Simulation summary

With r2SCAN+rVV10, we obtain for the reaction HfCp(NMe2)3 → C11H22HfN3* + H* (by C-H scission; HfCp(NMe2)3 = (cyclopentadienyl)tris(dimethylamido)hafnium) at a full inhibitor layer of N,N-dimethylaniline (bound by PhNMe2 → C8H10N* + ½ H2; 1.9 per nm²), less one molecule per cell, on bare Ru(0001) (1.57 nm² cell) a Bader charge of the reacting Ru atom at the transition state of 0.05 e, a Bader charge of the reacting C atom at the transition state of -0.32 e and a Bader charge of the reacting H atom at the transition state of -0.03 e.